First-principles data

## TaCrMoC3 (P3m1), B substituting for C (next to 3 Cr and 3 Mo), under +1% of biaxial strain in the (0001) plane, 1 in 12
DFT (PBE) results
lattice parameter a: 3.124 Å
cell parameter along the c axis: 7.271 Å
average of the 6 shortest interatomic distances from the doping site: 2.232 Å
relative change in volume per atom: -0.123 %

## HfSnO4 (Cmmm)
DFT (PBEsol) results
lattice parameter a: 6.785 Å
lattice constant b: 6.835 Å
cell parameter along the c axis: 3.199 Å
mass per unit volume: 8.085 g/cm³
mean distance to the closest neighbouring atom: 2.072 Å
smallest interatomic separation: 2.066 Å

## RhCuAl4 (I422)
DFT (PBEsol) results
lattice parameter a: 5.980 Å
cell parameter along the c axis: 4.998 Å

## cuprite (dicopper oxide)
DFT (PBE) results
lattice parameter a: 4.300 Å
measured: a = 4.26 Å (cubic)